Task: estimate the r2SCAN result for CdGa<sub>2</sub>I<sub>2</sub>Br<sub>6</sub> (space group P-3, #147) (remark: or more).
Answer: hole mass in the heaviest direction 50 mₑ

Task: estimate the r²SCAN+rVV10 result for ordered BiOI<sub>0.5</sub>Cl<sub>0.5</sub> (space group P4mm, #99) (remark: or more).
Answer: hole mass in the heaviest direction 50 mₑ

Q: What does r2SCAN give for SrSnN<sub>2</sub> (space group R-3m, #166)?
A: The hole mass in the heaviest direction is 1.45 mₑ, the holes' distance to the next band at their edge is 0.63 eV, the electrons' least distance to the next band, among the states near their edge is 2.42 eV and the holes' least distance to the next band, among the states near their edge is 0.21 eV.

Task: estimate the r2SCAN result for monoclinic Zn<sub>3</sub>(BO<sub>3</sub>)<sub>2</sub> (remark: or more).
Answer: hole mass in the heaviest direction 50 mₑ

Q: What does r²SCAN+rVV10 give for BaPb<sub>2</sub>S<sub>3</sub> (space group P-3m1, #164)?
A: The hole mass in the heaviest direction is 0.50 mₑ, the holes' distance to the next band at their edge is 1.19 eV, the electrons' least distance to the next band, among the states near their edge is 1.32 eV, the holes' least distance to the next band, among the states near their edge is 0.92 eV, the distance from the electrons' edge to the other spin's is 0.00 eV and the distance from the holes' edge to the other spin's is 0.00 eV.

Task: estimate the r2SCAN result for TlSe-type TlInS<sub>2</sub> (space group I4/mcm, #140).
Answer: hole mass in the heaviest direction 2.18 mₑ, holes' distance to the next band at their edge 0.99 eV, electrons' least distance to the next band, among the states near their edge 1.81 eV and holes' least distance to the next band, among the states near their edge 0.91 eV

Q: What does r2SCAN give for CaIn2O4 (space group Cm)?
A: The hole mass in the heaviest direction is 7.955 mₑ and the holes' distance to the next band at their edge is 0.28 eV.

Q: What does r2SCAN give for AgHg<sub>2</sub>AsO<sub>4</sub> (space group Pbam, #55)?
A: The hole mass in the heaviest direction is 1.78 mₑ, the holes' distance to the next band at their edge is 0.78 eV, the electrons' least distance to the next band, among the states near their edge is 1.73 eV, the holes' least distance to the next band, among the states near their edge is 0.40 eV, the distance from the electrons' edge to the other spin's is 0.00 eV and the distance from the holes' edge to the other spin's is 0.00 eV.

Q: What does r²SCAN+rVV10 give for Rb2NaTlI6 (space group Fm-3m)?
A: The hole mass in the heaviest direction is 1.33 mₑ, the holes' distance to the next band at their edge is 0.00 eV, the electrons' least distance to the next band, among the states near their edge is 3.86 eV, the holes' least distance to the next band, among the states near their edge is 0.00 eV, the distance from the electrons' edge to the other spin's is 0.00 eV and the distance from the holes' edge to the other spin's is 0.00 eV.

Q: What does r2SCAN give for Ag<sub>2</sub>MgSe<sub>2</sub> (space group P-3m1, #164)?
A: The hole mass in the heaviest direction is 1.15 mₑ, the holes' distance to the next band at their edge is 0.30 eV, the electrons' least distance to the next band, among the states near their edge is 2.78 eV, the holes' least distance to the next band, among the states near their edge is 0.13 eV, the distance from the electrons' edge to the other spin's is 0.00 eV and the distance from the holes' edge to the other spin's is 0.00 eV.

Q: What does r2SCAN give for beta-SbO<sub>2</sub> (space group C2/c, #15)?
A: The hole mass in the heaviest direction is 6.37 mₑ, the holes' distance to the next band at their edge is 0.48 eV, the electrons' least distance to the next band, among the states near their edge is 1.18 eV, the holes' least distance to the next band, among the states near their edge is 0.37 eV, the mean mass of the heavier carrier is 1.87 mₑ and the ratio of the heavier carrier's mean mass to the lighter one's is 2.29.

Q: What does r²SCAN+rVV10 give for marshite (CuI)?
A: The hole mass in the heaviest direction is 0.79 mₑ, the holes' distance to the next band at their edge is 0.00 eV, the electrons' least distance to the next band, among the states near their edge is 3.34 eV and the holes' least distance to the next band, among the states near their edge is 0.00 eV.
In experiments on it, the hole mass is 1.4 m_e (γ).